Compound, Space group, Method, Formation energy [eV per atom]
Ti4SnGeN2, P-6m2, r²SCAN, -1.2
SrZnSn2, P21/m, r²SCAN, -0.5
SrIrGa2, Pmmn, r²SCAN, -0.6
La3Pt4Ge4, Immm, r²SCAN, -1.1
La2Pd5Cu5, Pmmm, r²SCAN, -0.5
MgTaRhIr, F-43m, r²SCAN, -0.6
TlUSe2Cl, P21/m, r2SCAN+rVV10, -1.4
Sc3PtZn3Si2, P-62m, r²SCAN, -0.8
ZnMn2CrO6, P1, r2SCAN+U, -2.0
CsYCoBr6, C2, r2SCAN+U+rVV10, -1.6
FeRh4CuAl2, P4/mmm, r²SCAN, -0.7
Ba2Mg6Al3, P-62m, r²SCAN, -0.1
MgAgGa4, P2/m, r²SCAN, 0.0
Li3Cr3TiO8, R-3m, r2SCAN+U, -2.5
Hf3Ti2Al4, C2/m, r²SCAN, -0.3
ScCoSn, P4/nmm, r²SCAN, -0.5
SrBi2HfO6, R3, r²SCAN, -2.4
LiAcBiH, P3m1, r²SCAN, -0.9
La5B2O2N4, C2/m, r²SCAN, -2.0
BaAu2GaSn, I-4m2, r²SCAN, -0.6
ZrCo2Ge2, I4/mmm, r²SCAN, -0.4
Y8As3Te4Se, R-3m, r2SCAN+rVV10, -1.8
Y2Ru2Al, Cmce, r²SCAN, -0.5
Ba5ZrN4F2, Amm2, r²SCAN, -1.8
CaAuScTe3, Cmcm, r2SCAN+rVV10, -1.2
C13H12O2S2, P-1, r2SCAN+rVV10, -0.1
RbTlZn2Cl8, P-1, r2SCAN+rVV10, -1.4
Rb2CrF5, Pnma, r2SCAN+U, -3.1
LiTa2SbO8, Cmmm, r²SCAN, -2.6
Hf3TaFe8, R3m, r²SCAN, -0.2
Pd5Pt2Ga3, C2/m, r²SCAN, -0.6
Ag3WBr2Cl6, C2/m, r2SCAN+U+rVV10, -0.7